With r²SCAN, we obtain for Hf₂ZrN [Cmmm] (-1.2% uniaxial strain along [010]) a d_max from N to its first coordination shell of 2.441 Å and an avg. transverse strain εT of 0.293 %.